We ran vdW-DF3-opt2 on KLaF4 [R-3m] and found that its volume is 17.7 Å³ per atom.
When MnBr3 [Fddd] is calculated with r²SCAN+rVV10, the volume is 27.4 Å³ per atom.